Computed values

Crystal, Symmetry, Method, Result
Cu3ZnTe4, P-43m, r²SCAN, Te 5p PDOS per atom integrated over occupied states 4.6; normalized first moment of the occupied Te 5p projected density of states about EF -2.75 eV
TaV3Se8, R-3m, r²SCAN+rVV10, Ta 5d PDOS per atom integrated over occupied states 3.7; V 3d PDOS per atom integrated over occupied states 3.7; normalized first moment of the occupied V 3d projected density of states about EF -2.31 eV; Se 4p PDOS per atom integrated over occupied states 4.4; normalized first moment of the occupied Se 4p projected density of states about EF -3.23 eV
CsYSeS, P-3m1, r²SCAN+rVV10, Cs 5p PDOS per atom integrated over occupied states 6.0; centroid of the occupied Cs 5p PDOS (E_VBM = 0) -8.37 eV; Y 4d PDOS per atom integrated over occupied states 1.7; Se 4p PDOS per atom integrated over occupied states 4.9; centroid of the occupied Se 4p PDOS (E_VBM = 0) -1.53 eV; S 3p PDOS per atom integrated over occupied states 5.0
FeCo2B, Pnma, r²SCAN, Fe 3d PDOS per atom integrated over occupied states 6.6; normalized first moment of the occupied Fe 3d projected density of states about EF -3.50 eV; Co 3d PDOS per atom integrated over occupied states 7.8; normalized first moment of the occupied Co 3d projected density of states about EF -2.91 eV; B 2p PDOS per atom integrated over occupied states 2.9; normalized first moment of the occupied B 2p projected density of states about EF -4.96 eV
PbHgI2, R3m, r²SCAN+rVV10, Pb 6s PDOS per atom integrated over occupied states 2.0; centroid of the occupied Pb 6s PDOS (E_VBM = 0) -7.49 eV; Pb 6p PDOS per atom integrated over occupied states 1.6; Hg 5d PDOS per atom integrated over occupied states 10; centroid of the occupied Hg 5d PDOS (E_VBM = 0) -4.53 eV; I 5p PDOS per atom integrated over occupied states 5.2
Nb14VSn, P4/mmm, r²SCAN, Nb 4d PDOS per atom integrated over occupied states 4.3; normalized first moment of the occupied Nb 4d projected density of states about EF -1.75 eV; V 3d PDOS per atom integrated over occupied states 3.7; normalized first moment of the occupied V 3d projected density of states about EF -1.39 eV; Sn 5s PDOS per atom integrated over occupied states 1.2; normalized first moment of the occupied Sn 5s projected density of states about EF -8.55 eV
LiAc3Ti2O9, P-3m1, r²SCAN, Ac 6d PDOS per atom integrated over occupied states 1.0; centroid of the occupied Ac 6d PDOS (E_VBM = 0) -2.58 eV; Ac 5f PDOS per atom integrated over occupied states 0.4; centroid of the occupied Ac 5f PDOS (E_VBM = 0) -2.00 eV; Ti 3d PDOS per atom integrated over occupied states 1.9; centroid of the occupied Ti 3d PDOS (E_VBM = 0) -3.02 eV
Y4RhGa, C2/c, r²SCAN, Ga 4p PDOS per atom integrated over occupied states 2.6; normalized first moment of the occupied Ga 4p projected density of states about EF -1.57 eV
CaLa4Mg2, R-3m, r²SCAN, La 5d PDOS per atom integrated over occupied states 2.5; normalized first moment of the occupied La 5d projected density of states about EF -0.90 eV; La 4f PDOS per atom integrated over occupied states 0.1; normalized first moment of the occupied La 4f projected density of states about EF -0.56 eV
Sr5LaZn6, Cmmm, r²SCAN, La 5d PDOS per atom integrated over occupied states 3.2; normalized first moment of the occupied La 5d projected density of states about EF -1.47 eV; La 4f PDOS per atom integrated over occupied states 0.2; normalized first moment of the occupied La 4f projected density of states about EF -0.69 eV; Zn 3d PDOS per atom integrated over occupied states 10; normalized first moment of the occupied Zn 3d projected density of states about EF -7.19 eV
CsAsH2, Pmmn, r²SCAN+rVV10, Cs 5p PDOS per atom integrated over occupied states 6.0; centroid of the occupied Cs 5p PDOS (E_VBM = 0) -8.80 eV; As 4s PDOS per atom integrated over occupied states 1.6; centroid of the occupied As 4s PDOS (E_VBM = 0) -10.12 eV; As 4p PDOS per atom integrated over occupied states 4.0; centroid of the occupied As 4p PDOS (E_VBM = 0) -2.23 eV
Y6PN2S3, C2/m, r²SCAN, Y 4d PDOS per atom integrated over occupied states 1.8; normalized first moment of the occupied Y 4d projected density of states about EF -3.55 eV; P 3p PDOS per atom integrated over occupied states 3.9; normalized first moment of the occupied P 3p projected density of states about EF -3.36 eV; N 2p PDOS per atom integrated over occupied states 4.2; normalized first moment of the occupied N 2p projected density of states about EF -3.77 eV